Crystal  Space group  Theory  Remark  Bulk modulus [GPa]
Ta4NbTe4  I4/m  r²SCAN  doubtful: it relaxed to a cell whose proportions differ from the given one's by over 8%  60
MnFe2MgN  P4/mmm  PET-OMat-S (machine-learned potential)  -  56
Hf2Pt2AlSb  I-42d  GGA-PBEsol  -  152
Cd3Zn2SeTe4  Imm2  Stillinger-Weber (force field)  -  49